interstitial H in non-crystalline In-Ga oxide of metal ratio In:Ga = 1:2, 180-atom supercell, sample 8, E_F at the CBM, referenced to ½H₂ | DD-PBE0 (remark: a learned potential made the glass; the activation energy is too high, to judge by measurements) | E_form,min + E_mig (long-range), charge +1 1.00 eV
H at an interstitial site in amorphous In-Sn-Zn oxide (In:Sn:Zn = 3:1:2 at. ratio), 145-atom supercell, sample 6, E_F at the CBM, referenced to ½H₂ | HSE06 (relaxed in HSE06) (remark: a learned potential made the glass; the activation energy is too high, to judge by measurements on In-Ga-Zn oxides) | E_form,min + E_mig (long-range), charge +1 0.02 eV
H at an interstitial site in amorphous In-W-Zn oxide (In:W:Zn = 3:1:2 at. ratio), 155-atom supercell, sample 6, E_F at the CBM, referenced to ½H₂ | HISS (remark: a learned potential made the glass; the activation energy is too high, to judge by measurements on In-Ga-Zn oxides) | E_form,min + E_mig (long-range), charge +1 0.92 eV
interstitial H in amorphous In-W oxide (In:W = 14:1), 156-atom sample no. 3, Fermi level at the conduction band minimum, against ½H2 | HSE06 hybrid DFT (remark: a learned potential made the glass; the activation energy is too high, to judge by measurements on In-Ga-Zn oxides) | E_form,min + E_mig (long-range), charge +1 -0.20 eV
H at an interstitial site in amorphous In-Ga-Zn oxide (In:Ga:Zn = 1:2:1 at. ratio), 171-atom supercell, sample 6, E_F at the CBM, referenced to ½H₂ | HSE06 hybrid DFT (remark: a learned potential made the glass; the activation energy is too high, to judge by measurements) | E_form,min + E_mig (long-range), charge +1 0.14 eV
interstitial H in non-crystalline In-Zn oxide of metal ratio In:Zn = 5:1, 174-atom supercell, sample 4, E_F at the CBM, referenced to ½H₂ | HSE06 hybrid DFT (remark: a learned potential made the glass; the activation energy is too high, to judge by measurements) | E_form,min + E_mig (long-range), charge +1 -0.32 eV
interstitial H in non-crystalline In-Ga oxide of metal ratio In:Ga = 1:1, 180-atom supercell, sample 4, E_F at the CBM, referenced to ½H₂ | HSE06 hybrid DFT (remark: a learned potential made the glass; the activation energy is too high, to judge by measurements) | E_form,min + E_mig (long-range), charge +1 0.23 eV
H at an interstitial site in amorphous In-Ga-Sn oxide (In:Ga:Sn = 4:1:1 at. ratio), 155-atom supercell, sample 4, E_F at the CBM, referenced to ½H₂ | HSE06 hybrid DFT (remark: a learned potential made the glass; the activation energy is too high, to judge by measurements on In-Ga-Zn oxides) | E_form,min + E_mig (long-range), charge +1 -0.03 eV
interstitial H in non-crystalline Sn-Zn oxide of metal ratio Sn:Zn = 1:1, 155-atom supercell, sample 1, E_F at the CBM, referenced to ½H₂ | DD-PBE0 (remark: a learned potential made the glass; the activation energy is too high, to judge by measurements on In-Ga-Zn oxides) | E_form,min + E_mig (long-range), charge +1 0.48 eV
interstitially incorporated H in amorphous In–Ga–Sn–Zn–O (atomic ratio In:Ga:Sn:Zn = 2:1:1:2), 145-atom supercell, sample 3, E_F at the CBM, referenced to ½H₂ | HSE06 (relaxed in HSE06) (remark: a learned potential made the glass; the activation energy is too high, to judge by measurements on In-Ga-Zn oxides) | E_form,min + E_mig (long-range), charge +1 0.16 eV